Hf$_{3}$Nb$_{6}$Al$_{5}$Hg (space group No. 26), dopants on mutually distant sites; r²SCAN; shortest distance between the two Hg atoms: 4.016 Å
Tl$_{5}$HgNb$_{2}$S$_{8}$ (space group No. 5), intermediate pair; GGA-PBEsol; shortest distance between the two Hg atoms: 5.524 Å